Calculated properties

the reaction Ir(CH2CHCHCH2)(Cp)* → Ir(cyclo[CCHCHCHCH])(CH2CHCHCH2)* + H* on Ir(111) precovered with 5.6 NH per nm², 1.61 nm² cell by optB88-vdW//rev-vdW-DF2 (remark: the same calculation in rev-vdW-DF2 missed its lab check on clean surfaces' barriers; the layer has a lower arrangement that the search missed; counts from the reactant's rearranged layer; the top may be too high, as its layer is in a higher form than the reactant's; the search may have missed a lower arrangement of the layer; any barrier to entering the layer is left out) -> transition-state level on the energy profile, with the gas-phase reactant as zero -0.27 eV
reaction AlH3(N(CH3)3)* → AlH3* + N(CH3)3* on Al-terminated Al3Ta(110) precovered with 5.7 I per nm², surface cell area 1.4 nm² by rev-vdW-DF2 (remark: this method missed its lab check on clean surfaces' barriers; the surface itself rearranges; the layer rearranges into a higher form than its reference, and a lower one may exist; only an estimate, as no saddle converged) -> transition-state level on the energy profile, with the gas-phase reactant as zero -0.48 eV
CH$_3$CH(CH$_3$)OH* → CH$_3$CH(CH$_2$)OH* + H* over Mo(110) carrying 1.1 PhMe/nm², surface cell area 1.75 nm² by rev-vdW-DF2 (remark: this method missed its lab check on clean surfaces' barriers; any barrier to entering the layer is left out) -> transition-state level on the energy profile, with the gas-phase reactant as zero -0.14 eV
surface reaction SiH$_3$N(CH$_3$)$_2$* → SiH$_2$N(CH$_3$)$_2$* + H* on silicon-terminated NiSi$_2$(111) precovered with 5.2 CH$_2$CHCH$_2$/nm², surface cell area 1.15 nm² by r²SCAN+rVV10//rev-vdW-DF2 (remark: the same calculation in rev-vdW-DF2 missed its lab check on clean surfaces' barriers; the layer has a lower arrangement that the search missed; the surface itself rearranges; the search may have missed a lower arrangement of the layer; the barrier may be too low, as DFT didn't follow the whole path) -> transition-state level on the energy profile, with the gas-phase reactant as zero 1.56 eV
reaction Ru(C2H5)Cp(CO)2* → Ru(C2H5)(CO)2* + (Cp)* on Ru(10-15) precovered with 8.9 O per nm², surface cell area 1.69 nm² by rev-vdW-DF2 (remark: this method missed its lab check on clean surfaces' barriers; the layer has a lower arrangement that the search missed; the layer rearranges into a higher form than its reference, and a lower one may exist; the search may have missed a lower arrangement of the layer; DFT didn't follow the whole path) -> transition-state level on the energy profile, with the gas-phase reactant as zero -0.15 eV
adsorbed CH$_3$CH$_2$OH → adsorbed CH$_3$CHOH + adsorbed H on Rh(111) bearing 2.5 Me-amd ligands per nm², 1.57 nm² cell, Me-amd: N,N'-dimethylacetamidinate by optB88-vdW//rev-vdW-DF2 (remark: the same calculation in rev-vdW-DF2 missed its lab check on clean surfaces' barriers; any barrier to entering the layer is left out) -> transition-state level on the energy profile, with the gas-phase reactant as zero -0.06 eV
reaction Co(iPr-dad)2* → Co(CH3CH(CH3)NCHCNCH(CH3)CH3)(iPr-dad)* + H* on Co/Si-terminated CoSi(100) precovered with 2.6 CH3 per nm², 1.56 nm² cell, iPr-dad: 1,4-diisopropyl-1,4-diazabutadiene by r²SCAN+rVV10//rev-vdW-DF2 (remark: the same calculation in rev-vdW-DF2 missed its lab check on clean surfaces' barriers; the energy of spin polarization is rev-vdW-DF2's; any barrier to entering the layer is left out; the slab's lower magnetic state isn't used) -> transition-state level on the energy profile, with the gas-phase reactant as zero -0.74 eV
Cl loss from WO$_2$Cl$_2$* to give WO$_2$Cl* and Cl* on the Si-terminated (112) facet of tetragonal-phase WSi$_2$ already carrying 12.9 O adatoms per nm², surface cell area 1.24 nm² by RPBE//rev-vdW-DF2 (remark: the surface itself rearranges; may include a further rebuilding of the surface; any barrier to entering the layer is left out) -> transition-state level on the energy profile, with the gas-phase reactant as zero 1.44 eV
conversion of Cu(acac)2* to co-adsorbed Cu(CH$_3$C(O)CHC(CH$_2$)O)(acac)* and H* on Al-terminated θ-phase CuAl$_2$(001) covered beforehand with 5.5 CH$_3$ per nm², 1.83 nm² cell, acac: acetylacetonate by optB88-vdW//rev-vdW-DF2 (remark: the same calculation in rev-vdW-DF2 missed its lab check on clean surfaces' barriers; the surface itself rearranges; the layer rearranges into a higher form than its reference, and a lower one may exist; any barrier to entering the layer is left out) -> transition-state level on the energy profile, with the gas-phase reactant as zero -2.70 eV
Al(CH3CH(CH2)CH3)2(Cp)* → Al(CH3CH(CH2)CH3)2* + (Cp)* on the Al/Ru-terminated RuAl(110) surface by rev-vdW-DF2 (remark: this method missed its lab check) -> transition-state level on the energy profile, with the gas-phase reactant as zero -3.12 eV
the reaction SiH3N(CH3)2* → SiH2N(CH3)2* + H* on Si-terminated Mo3Si(110) precovered with 3.7 N(CH3)2 per nm², 1.35 nm² cell by rev-vdW-DF2 (remark: this method missed its lab check on clean surfaces' barriers; the layer rearranges into a higher form than its reference, and a lower one may exist; the search may have missed a lower arrangement of the layer; any barrier to entering the layer is left out) -> transition-state level on the energy profile, with the gas-phase reactant as zero -1.11 eV
the reaction Sc(N(CH3)2)3* → Sc(N(CH3)2)2* + N(CH3)2* on Al/Sc-terminated Al3Sc(111) precovered with 3.4 N(CH3)2 per nm², 2.03 nm² cell by optB88-vdW//rev-vdW-DF2 (remark: the same calculation in rev-vdW-DF2 missed its lab check on clean surfaces' barriers; the layer rearranges into a higher form than its reference, and a lower one may exist) -> transition-state level on the energy profile, with the gas-phase reactant as zero -0.40 eV, change in apparent activation energy relative to the clean surface, both measured from the gas phase 1.71 eV